{"formula": "alpha-Al2O3", "sg": "R-3c", "case": "interstitial K atom", "xc": "r²SCAN", "nearest-neighbor K-O distance (charge state +1) [Å]": 2.17, "nearest-neighbor K-O distance (charge state 0) [Å]": 2.22}
{"formula": "ZnInGaO4", "sg": "R3m", "case": "K on Ga's site", "xc": "HSE06", "nearest-neighbor K-O distance (charge state 0) [Å]": 2.29, "off-center distance of the K dopant, charge state 0 [Å]": 0.70, "nearest-neighbor K-O distance (charge state -1) [Å]": 2.28, "off-center distance of the K dopant, charge state -1 [Å]": 0.05, "nearest-neighbor K-O distance (charge state -2) [Å]": 2.29, "off-center distance of the K dopant, charge state -2 [Å]": 0.15}
{"formula": "cassiterite (SnO2)", "case": "K replacing Sn", "xc": "HSE06", "nearest-neighbor K-O distance (charge state +1) [Å]": 2.28, "off-center distance of the K dopant, charge state +1 [Å]": 0.59, "nearest-neighbor K-O distance (charge state 0) [Å]": 2.25, "off-center distance of the K dopant, charge state 0 [Å]": 0.46, "nearest-neighbor K-O distance (charge state -1) [Å]": 2.30, "off-center distance of the K dopant, charge state -1 [Å]": 0.41}
{"formula": "ZrSiO4", "sg": "I41/amd", "case": "K on Zr's site", "xc": "DD-RSH-CAM", "remark": "this charge state isn't settled", "nearest-neighbor K-O distance (charge state -2) [Å]": 2.36, "off-center distance of the K dopant, charge state -2 [Å]": 0.04, "nearest-neighbor K-O distance (charge state -3) [Å]": 2.35, "off-center distance of the K dopant, charge state -3 [Å]": 0.00}
{"formula": "cubic Y2O3", "sg": "Ia-3", "case": "K replacing Y, 8a site, CN = 6 (O), d_avg = 2.28 Å", "xc": "HSE06", "nearest-neighbor K-O distance (charge state +1) [Å]": 2.42, "off-center distance of the K dopant, charge state +1 [Å]": 0.78, "nearest-neighbor K-O distance (charge state -1) [Å]": 2.56, "off-center distance of the K dopant, charge state -1 [Å]": 0.03, "nearest-neighbor K-O distance (charge state -2) [Å]": 2.58, "off-center distance of the K dopant, charge state -2 [Å]": 0.00}
{"formula": "bixbyite In2O3", "sg": "Ia-3", "case": "interstitial K atom", "xc": "r²SCAN", "nearest-neighbor K-O distance (charge state +1) [Å]": 2.41}
{"formula": "O1 Zn1", "case": "interstitial K atom", "xc": "r²SCAN", "nearest-neighbor K-O distance (charge state +1) [Å]": 2.27}
{"formula": "Aurivillius-phase SrBi2Ta2O9", "sg": "Cmc21", "case": "K on Bi's site", "xc": "DD-RSH-CAM", "remark": "this charge state isn't settled", "nearest-neighbor K-O distance (charge state -2) [Å]": 2.64, "off-center distance of the K dopant, charge state -2 [Å]": 0.57}